Simulation summary

We ran TASK on interstitial C near the nitrided SiO2/4H-SiC(11-20) interface (0.9 Å into the 4H-SiC from interface 2, bonded to 1 O at charge +2, bonded to 1 N + 3 Si at charge -2) (remark: one site in one model; shallow levels aren't counted; includes a wider rearrangement of the stack; its depth differs with its charge) and found that its stable charge state at the VBM of 4H-SiC is 2 e and its stable charge state at the CBM of 4H-SiC is -2 e.